First-principles data

At the r²SCAN on HSE06 geometries level, Cd on Ga's site next to Mn on Ga's site in wurtzite GaN (P63mc) (charge -1, spin 2, about Cs symmetry, nucleus: Mn with 4 N at 1.87 to 2.01 Å, part of the defect and with the most spin) (remark: transition-metal guests' couplings missed their lab check; the orbital term is left out, and may be large) shows a ⁵⁵Mn isotropic hyperfine coupling constant of -72.1 MHz and a uniaxial hyperfine parameter b of manganese-55 (defined by A∥ = a + 2b) of -18.6 MHz.